Calculated properties

When (0001)-oriented wurtzite ZnO between shorted (111)-oriented palladium electrodes (8 cation layers thick, fcc Pd strained to match the film, abrupt interfaces, single domain) is calculated with r2SCAN+rVV10 (remark: this method missed its lab check; sensitive to spin; a band edge is near the Fermi level in r2SCAN+rVV10, so carriers may spill into the film; includes any change in the interface's bonding), the ΔΦB for electrons (P away from electrode − P toward electrode) is -0.12 eV, the ferroelectric modulation of the electron barrier height after scaling to a thick film (polarisation away from minus towards the electrode) is -0.12 eV and the λ_eff of the electrode/film interface is -0.006 Å.
We ran B2GP-PLYP-D3(BJ)//ωB97X-D3(BJ) on the gas-phase ion-pair formation e⁻ + BeCl2 → BeCl⁺ + Cl⁻ + e⁻ (remark: not checked against measurements) and found that its Eth (thermochemical, 0 K) is 10.64 eV.
When a Si dangling bond (backed by one Ge, one O and one Si) with added NH2 near the interface of HfO2/SiO2 on Si0.75Ge0.25(001) strained to Si (0.6 Å into the Si0.75Ge0.25 from interface 1, its upper (001) face against SiO2) is calculated with HISS (remark: one site in one model; the site was built around H, so may be tight; a lower structure may be missing; not checked against measurements), the passivation reaction energy (negative if exothermic) exchanging atoms with N2 molecules and H2 molecules (Fermi level at mid-gap of Si0.75Ge0.25) is -2.62 eV and the passivation reaction energy (negative if exothermic) from NH3, releasing 1/2 H2 (Fermi level at mid-gap of Si0.75Ge0.25) is -1.39 eV.
When the ligand substitution [Sr(H2O)9]²⁺ + NH2OH ⇄ [Sr(NH2OH)(H2O)7]²⁺ + 2 H2O in aqueous medium (ligand, in any protonation state: hydroxylamine) is calculated with PBE0-D3(BJ)/SMD//B3LYP-D4 with 12 explicit outer waters (remark: the same calculation in ωB97M-V/SMD missed its lab check; the method's mean absolute error on like measurements is 2.2 log units), the log10 of the stability constant at 25 °C is 3.3.
When CoB (space group Pnma) is calculated with optB88-vdW//rev-vdW-DF2 (remark: not checked against measurements), the harmonic ΔG of formation at 200 °C is -0.352 eV/atom, the harmonic ΔG of formation at 300 °C is -0.352 eV/atom and the harmonic ΔG of formation at 400 °C is -0.352 eV/atom.
We ran r2SCAN-D4//ωB97X-D3(BJ) on the product complex of the gas-phase ligand exchange Rh(acac)3 + AlH3 → RhH(acac)2 + AlH2(acac) (singlet; acac: acetylacetonate) (remark: not checked against measurements) and found that its 298 K enthalpy referenced to the isolated reactants is -216.7 kJ/mol.
When the reaction O-H* + MoO2Cl2 → O-MoO2Cl* + HCl at a full inhibitor layer of CF3COOH (bound by CF3COOH + OH* → C2O2F3* + H2O; 3.4 per nm²), less one molecule per cell, on amorphous SiO2 surface bearing 4.1 OH groups per nm² (at a gas pressure of 10 Pa, in a 1.45 nm² simulation cell) is calculated with transition-state theory on ωB97M-V//r2SCAN+rVV10 (remark: not checked against measurements; one patch of a glass that a learned potential made; the slab has a lower form; with estimated vibrations), the Arrhenius activation energy Ea with the adsorbed state as initial state, T = 400 °C is 0.96 eV, the lg(k/s⁻¹) for the reaction starting from the adsorbed state, 400 °C is 4.3, the log10(k_−1/s⁻¹) for the reverse step at 400 °C is 7.8 and the log10 of the reactive sticking coefficient at 400 °C is -7.6.
When tetragonal (P42/nmc) HfO2 with Mg on 3.12% of the cation sites and compensating vacancies on 1.56% of the O sites (clamped to the polar phase's (001) plane at -3% biaxial strain, in its own lowest orientation, one quasi-random Hf31MgO63 cell) is calculated with r2SCAN+rVV10 (remark: the tetragonal cell is distorted, and is tetragonal only on average), the mean Z* of Mg is 2.24 e, the mean Z* of Hf is 5.20 e and the mean Z* of O is -2.59 e.
We ran HSE06 ΔSCF on r2SCAN geometries on an O atom (neighbours Zn at 1.95 Å (which has 4 O), In at 2.06 Å (5 O), In at 2.16 Å (5 O), In at 2.64 Å (6 O)) in amorphous 2:1:2 indium-gallium-zinc oxide (defect-free quenched configuration #4) (remark: not checked against measurements; a learned potential made the glass) and found that its O 1s XPS binding energy shift vs. the mean over O atoms in the defect-free film is 0.14 eV.
When an In atom (with a share of the trapped electrons; neighbours O at 2.13, 2.14, 2.15, 2.24 and 2.49 Å; nearest metal Ga at 2.92 Å; 2.0 Å from the defect) at an O vacancy (charge 0; the missing O was bonded to 2 In and 2 Ga; nearest metals In at 2.0 Å, In at 2.0 Å, Ga at 2.1 Å, Ga at 2.5 Å and Ga at 3.1 Å) in indium gallium oxide (amorphous, 1 In per 5 Ga) is calculated with r²SCAN (remark: such values missed their lab check, which had only other elements; a learned potential made the glass), the ¹¹⁵In NQCC (C_Q) is 225 MHz and the quadrupolar asymmetry parameter ηQ is 0.29.
When the gas-phase reaction B(OH)2 → B(OH) + OH is calculated with a collision-limit estimate on r2SCAN-D4//PBE0-D3(BJ) (remark: not checked against measurements), the log₁₀ of the upper-bound high-pressure-limit rate coefficient in s⁻¹ at 200 °C is -30.6, the log₁₀ of the upper-bound high-pressure-limit rate coefficient in s⁻¹ at 300 °C is -22.1 and the log₁₀ of the upper-bound high-pressure-limit rate coefficient in s⁻¹ at 400 °C is -16.2.
When an In atom (neighbours O at 2.08, 2.15, 2.18, 2.22, 2.29 and 2.34 Å; nearest metal In at 3.23 Å; 3.3 Å from the defect) at an O vacancy (charge +2; the missing O was bonded to 3 In and 1 Zn; nearest metals Zn at 1.9 Å, In at 2.1 Å, In at 2.4 Å, In at 2.9 Å and In at 3.3 Å) in indium zinc oxide (amorphous, 2 In per 1 Zn) is calculated with r²SCAN (remark: such values missed their lab check, which had only other elements; a learned potential made the glass; includes a lasting rearrangement of the glass), the ¹¹⁵In NQCC (C_Q) is -210 MHz and the quadrupolar asymmetry parameter ηQ is 0.67.
When monoclinic P21/c Hf0.5Zr0.5O2 co-doped with Al (3.12%) and Ta (3.12%) on the cation sublattice (unstressed, disorder represented by a single Hf15Zr15AlTaO64 quasirandom cell) is calculated with r²SCAN, the average clamped static dielectric constant is 19.2, the lowest eigenvalue of the clamped static dielectric tensor is 15.9, the intermediate principal component of the static permittivity tensor (clamped) is 19.9 and the largest principal static dielectric constant at fixed strain is 21.7.
When Mg substituting for one Ti atom at a depth of 4.7 Å in Si-terminated C54 TiSi2(111) (c > b > a cell setting) is calculated with RPBE on rescaled rev-vdW-DF2 geometries (remark: the same calculation in rev-vdW-DF2 missed its lab check on pure metals; the clean surface is partly reconstructed), the substitution energy of Mg for Ti relative to bulk Mg and bulk Ti is 2.74 eV.
We ran a collision-limit estimate on ωB97M-V//PBE0-D3(BJ) on the gas-phase reaction PdCl → Pd + Cl (remark: not checked against measurements) and found that its log₁₀ of the upper-bound high-pressure-limit rate coefficient in s⁻¹ at 200 °C is -16.0, its log₁₀ of the upper-bound high-pressure-limit rate coefficient in s⁻¹ at 300 °C is -10.8 and its log₁₀ of the upper-bound high-pressure-limit rate coefficient in s⁻¹ at 400 °C is -7.1.
When the etch step *AuCl + *Cl → AuCl2(g) (the Au is an adatom, and takes Cl from the terrace) on (111) surface of gold carrying 0.9 Cl per nm² on the terrace (cell area 1.16 nm²) is calculated with transition-state theory on rev-vdW-DF2//r2SCAN+rVV10 (remark: not checked against measurements; the products lie above the transition state; the saddle may be that of another motion), the log10 of the barrier-crossing rate constant in s⁻¹ at 25 °C is 10.5, the log10 of the barrier-crossing rate constant in s⁻¹ at 250 °C is 11.3 and the log10 of the barrier-crossing rate constant in s⁻¹ at 600 °C is 11.8.
We ran HSE06 on r2SCAN geometries on the (111) intrinsic stacking fault in BAs (space group F-43m, #216) (at a hole carrier density nh of 2×10^20 cm^-3) (remark: not checked against measurements) and found that its fault energy per unit area is 52.0 mJ/m².
When an isolated Cu adatom at an Mg-alloyed close-packed step edge on Cu(100) (Mg in alternate edge sites) is calculated with RPBE (remark: the adatom is metastable, as it's lower once it enters or rearranges the surface; the added element's arrangement is assumed), the step attachment energy at the ascending step edge, relative to the terrace (negative if bound to the step) is -0.421 eV.
We ran r2SCAN+rVV10 on Y/Cl co-substituted rutile TiO2 (1 Ti-site Y and 1 O-site Cl per 8 f.u.) (lowest-energy arrangement identified, zero stress, space group Cm (No. 8), axes of the ideal rutile cell with a ≤ b) (remark: not checked against measurements; the cell is polar, so this may be a frozen ferroelectric's response; its symmetry isn't settled; undoped rutile TiO2 comes out much too soft; includes local shifts around the defects) and found that its ionic polarization calculated from formal charges is 18.4 μC cm⁻².
We ran RPBE//rev-vdW-DF2 on *AlH2I → *AlHI + *H on theta-CuAl2(001) (Al-terminated) and found that its transition-state energy relative to the adsorbed reactant is 0.20 eV and its transition-state energy relative to the gas-phase reactant is -1.13 eV.
When the gas-phase dissociative ionization e⁻ + TiCpF2 → TiCpF + F⁺ + 2 e⁻ is calculated with r2SCAN-D4//ωB97X-D3(BJ) (remark: not checked against measurements), the Eth (thermochemical, 0 K) is 23.79 eV.
When the gas-phase dissociative ionization e⁻ + BMe2I → BMeI⁺ + CH3 + 2 e⁻ is calculated with r2SCAN-D4//ωB97X-D3(BJ) (remark: not checked against measurements), the Eth (thermochemical, 0 K) is 10.71 eV.
We ran scalar-relativistic ωB97M-V on an isolated pair of neutral Li and Lu atoms (lowest electronic state found, relative to the separate atoms) (remark: not checked against measurements) and found that its interatomic potential at 0.125 Å is 9027.4 eV, its interatomic potential at 0.15 Å is 6462.6 eV, its interatomic potential at 0.2 Å is 3583.8 eV, its interatomic potential at 0.25 Å is 2163.3 eV, its interatomic potential at 0.3 Å is 1402.2 eV and its interatomic potential at 0.35 Å is 955.6 eV.
When the Langmuir–Hinshelwood step cyclo[C(C)CHCHC(CC)CHCH](a) + O(a) → cyclo[C(C)CCHC(CC)CHCH](a) + OH(a) over Ru(0001) is calculated with rev-vdW-DF2 (remark: the barrier may be too low, as DFT didn't follow the whole path), the C–H distance in the transition state, breaking bond is 2.46 Å, the TS H···O distance (bond formation) is 0.98 Å, the ν_imag of the transition state (magnitude, slab frozen) is 141 1/cm, the net adsorbate charge at the transition state from Bader analysis is -2.15 e and the change in forward activation energy on including zero-point energy is -0.09 eV.
We ran PBEsol on F interstitial in a stack of monoclinic HfO2(001) between two Ti3AlC(001) electrodes (located in the electrode at a distance of 4.1 Å from interface #1, areal concentration 7.5×10¹³ cm⁻²) (remark: one site in one model; the oxide holds a little charge at the Fermi level; only its sign was checked against measurements) and found that its electron Schottky barrier shift (positive if the effective work function rises) is 0.00 eV.
We ran ωB97X-D3(BJ) on gaseous AlBr2I⁺ (doublet, cation of: dibromoiodoaluminium) and found that its mode 1 harmonic frequency (6 modes sorted low to high) is 64 1/cm, its mode 2 harmonic frequency (6 modes sorted low to high) is 91 1/cm, its mode 3 harmonic frequency (6 modes sorted low to high) is 127 1/cm, its mode 4 harmonic frequency (6 modes sorted low to high) is 216 1/cm, its mode 5 harmonic frequency (6 modes sorted low to high) is 344 1/cm and its mode 6 harmonic frequency (6 modes sorted low to high) is 617 1/cm.
We ran ωB97M-V//ωB97X-D3(BJ) on the gas-phase dissociation CF3CHFCHF2⁻ (much stretched) → CF3CHFCHF + F⁻ (parent molecule: 1,1,1,2,3,3-hexafluoropropane) (remark: not checked against measurements) and found that its E_diss at 0 K is 1.71 eV.
We ran rev-vdW-DF2 on CH3N(CH)CH3(a) → CH3N(CH)CH2(a) + H(a) on the Ir(111) facet (remark: not checked against measurements) and found that its energy of reaction with all species adsorbed separately is -0.13 eV.
When the gas-phase dissociative electron attachment e⁻ + HtBu-amd → tBu-amd⁻ + H (parent molecule: N,N'-di-tert-butylacetamidine) is calculated with ωB97M-V//ωB97X-D3(BJ) (remark: not checked against measurements), the Eth (thermochemical, 0 K) is 2.21 eV.
We ran r2SCAN+rVV10 on monoclinic HfO2 (P21/c) with uncompensated O vacancies on 1.56% of O sites (epitaxially matched to polar-phase (001) at -2% in-plane biaxial strain, oriented to minimize its own energy, Hf32O63 cell) and found that its density is 10.508 g/cm³ and its ω_eff of the polar phonons is 367 1/cm.
We ran LDA on r2SCAN+rVV10 geometries on an unsupported 8-cation-layer (101) slab cleaved from ferroelectric o-Hf0.5Zr0.5O2 (Pca21) (polar axis along c, alternating Hf and Zr planes, 3 H2O adsorbed per 37 Å² surface cell on each side) (remark: the same calculation in r2SCAN+rVV10 missed its lab check; includes the effect of the field from its faces' net charge; it may have no barrier to the lower form; only metastable) and found that its E_ads per H2O on the clean slab (negative if exothermic) is -1.777 eV.
When interstitial H in amorphous InGaZnO4 of low density (4.75 g/cm³) (168-atom sample no. 6, Fermi level at the conduction band minimum, against ½H2) is calculated with DD-PBE0 (remark: a learned potential made the glass; not checked against measurements; includes a lasting rearrangement of the glass), the defect formation energy at the lowest-energy site (q = -1, OH beside two trapped electrons) is -1.16 eV.